Computed values

Within r2SCAN meta-GGA, orthorhombic Ga7InSb8 (Fmm2) is found to have a formation energy per atom of -0.23 eV per atom.